SrAl2SnO6 (space group R32) by r²SCAN => ρ 5.686 g/cm^3, average nearest-neighbor distance 1.961 angstrom, unit-cell parameter a 5.259 angstrom, unit-cell parameter c 13.03 angstrom, average of the 3 shortest interatomic distances from the Sn site 2.040 angstrom
H2Pb2O3 (space group P-3m1) by rev-vdW-DF2 => ρ 7.412 g/cm^3, average nearest-neighbor distance 1.666 angstrom, unit-cell parameter a 3.798 angstrom, unit-cell parameter c 8.326 angstrom, average of the 6 shortest interatomic distances from the Pb site 2.597 angstrom; vs experiment: H2Pb2O3 (phase not stated): density = 7.592 g/cm³
Ba2Co3P3 (space group Immm) by r²SCAN => ρ 5.432 g/cm^3, average nearest-neighbor distance 2.473 angstrom, unit-cell parameter a 3.900 angstrom, b-axis length 3.991 angstrom, unit-cell parameter c 42.77 angstrom, mean distance between the Co site and its first-shell neighbors 2.328 angstrom
KIrSe2 (space group P-3m1) by HSE => ρ 7.000 g/cm^3, average nearest-neighbor distance 2.710 angstrom, unit-cell parameter a 3.844 angstrom, unit-cell parameter c 7.218 angstrom, average of the 3 shortest interatomic distances from the Se site 2.521 angstrom
CS2 (space group R-3m) by HSE06+D3 => ρ 1.397 g/cm^3, average nearest-neighbor distance 1.541 angstrom, unit-cell parameter a 6.783 angstrom, unit-cell parameter c 6.813 angstrom, mean distance between the S site and its first-shell neighbors 1.541 angstrom; vs experiment: CS2 (Cmce): density = 1.554 g/cm³
Ba2UMnS6 (space group Fm-3m), +0.5% uniaxial strain along [110] by GGA-PBEsol => ρ 5.301 g/cm^3, average nearest-neighbor distance 2.626 angstrom, minimum first-shell distance around U 2.516 angstrom, longest U–neighbour distance in the first coordination sphere 2.519 angstrom, average Poisson strain -0.157 %
C12H4F4At2O2 (space group P-1) by r2SCAN+D3(BJ) => ρ 3.314 g/cm^3, average nearest-neighbor distance 1.310 angstrom, unit-cell parameter a 5.853 angstrom, b-axis length 6.254 angstrom, unit-cell parameter c 9.622 angstrom, mean distance between the At site and its first-shell neighbors 2.194 angstrom
MgGaF5 (space group P-1) by GGA-PBEsol => ρ 3.587 g/cm^3
TaTiNbW4Cr (space group R-3m), R-3m ordering, 0% unlike pairs by r²SCAN => ρ 14.52 g/cm^3, average nearest-neighbor distance 2.653 angstrom, unit-cell parameter a 4.490 angstrom, unit-cell parameter c 43.58 angstrom
CuAl3P2S2 (space group P-4m2) by HSE => ρ 2.866 g/cm^3, average nearest-neighbor distance 2.323 angstrom, unit-cell parameter a 3.809 angstrom, unit-cell parameter c 10.80 angstrom, average of the 4 shortest interatomic distances from the S site 2.316 angstrom
In6PN2Sb3 (space group Cm) by r²SCAN => ρ 5.821 g/cm^3, average nearest-neighbor distance 2.434 angstrom, unit-cell parameter a 22.27 angstrom, b-axis length 4.154 angstrom, unit-cell parameter c 7.258 angstrom, lattice parameter β (conventional cell) 108.9 °
Co3Ag7 (space group C2/m) by GGA-PBEsol => ρ 10.28 g/cm^3, average nearest-neighbor distance 2.628 angstrom, unit-cell parameter a 14.27 angstrom, b-axis length 3.782 angstrom, unit-cell parameter c 5.658 angstrom, lattice parameter β (conventional cell) 99.78 °
SnZnSSe (space group P2/m) by r²SCAN => ρ 5.676 g/cm^3, average nearest-neighbor distance 2.705 angstrom, unit-cell parameter a 6.812 angstrom, b-axis length 3.921 angstrom, unit-cell parameter c 6.854 angstrom, lattice parameter β (conventional cell) 109.4 °
potassium metatantalate (KTaO3) (space group Pm-3m), (110) biaxial strain, ε = +1% by HSE => ρ 6.925 g/cm^3, average nearest-neighbor distance 2.162 angstrom, minimum first-shell distance around Ta 1.998 angstrom, longest Ta–neighbour distance in the first coordination sphere 2.014 angstrom, out-of-plane strain normal to (110) -0.644 %; vs experiment: unstrained KTaO3 (cubic perovskite, Pm-3m): density = 7.022 g/cm³ (calculated from crystal structure)
KGaTe2 (space group I-42d) by r²SCAN => ρ 4.149 g/cm^3, average nearest-neighbor distance 2.849 angstrom, unit-cell parameter a 7.878 angstrom, unit-cell parameter c 9.388 angstrom, average of the 4 shortest interatomic distances from the K site 3.505 angstrom
osmium(VI) fluoride (OsF6) (space group P-31m) by r2SCAN+D3(BJ) => ρ 5.434 g/cm^3, average nearest-neighbor distance 1.853 angstrom, unit-cell parameter a 4.858 angstrom, unit-cell parameter c 4.548 angstrom, average of the 6 shortest interatomic distances from the Os site 1.853 angstrom; vs experiment: OsF6 (phase not stated): density = 4.1 g/cm³ (cubic)
Hf3TiIr6 (space group Amm2) by r²SCAN => ρ 17.52 g/cm^3, average nearest-neighbor distance 2.667 angstrom, unit-cell parameter a 4.636 angstrom, b-axis length 4.640 angstrom, unit-cell parameter c 15.30 angstrom, average of the 10 shortest interatomic distances from the Ir site 2.845 angstrom
SnReS2Se2 (space group C2/m) by r2SCAN+rVV10 => ρ 6.273 g/cm^3, average nearest-neighbor distance 2.502 angstrom, unit-cell parameter a 13.28 angstrom, b-axis length 3.633 angstrom, unit-cell parameter c 6.482 angstrom, lattice parameter β (conventional cell) 116.9 °
ordered BaZnSe1.5S0.5 (space group C2/m) by HSE => ρ 4.034 g/cm^3, average nearest-neighbor distance 2.632 angstrom, unit-cell parameter a 14.39 angstrom, b-axis length 10.66 angstrom, unit-cell parameter c 9.993 angstrom, lattice parameter β (conventional cell) 133.6 °
PuZn2 (space group Fd-3m) by GGA-PBEsol => ρ 11.66 g/cm^3, average nearest-neighbor distance 2.816 angstrom, unit-cell parameter a 7.531 angstrom, average of the 6 shortest interatomic distances from the Zn site 2.663 angstrom; vs experiment: density = 10.54 g/cm³ (Cu2Mg type, X-ray density), a = 7.76 Å (Cu2Mg type, Pu-rich)
Pb3Hg2S5 (space group R3m) by r2SCAN+rVV10 => ρ 7.404 g/cm^3, average nearest-neighbor distance 2.648 angstrom, unit-cell parameter a 4.161 angstrom, unit-cell parameter c 53.09 angstrom, average of the 4 shortest interatomic distances from the Hg site 2.592 angstrom
Li3VSe4 (space group Imm2) by GGA-PBEsol => ρ 3.288 g/cm^3, average nearest-neighbor distance 2.363 angstrom, unit-cell parameter a 6.917 angstrom, b-axis length 9.368 angstrom, unit-cell parameter c 12.09 angstrom, mean distance between the Li site and its first-shell neighbors 2.739 angstrom
Sn5OTe4 (space group R-3m) by GGA-PBEsol => ρ 6.813 g/cm^3, average nearest-neighbor distance 2.978 angstrom, unit-cell parameter a 4.262 angstrom, unit-cell parameter c 52.05 angstrom, average of the 6 shortest interatomic distances from the O site 2.679 angstrom
YNi2Pb (space group P63/mmc) by r²SCAN => ρ 9.455 g/cm^3, average nearest-neighbor distance 2.722 angstrom, unit-cell parameter a 4.414 angstrom, unit-cell parameter c 8.607 angstrom, average of the 6 shortest interatomic distances from the Pb site 2.664 angstrom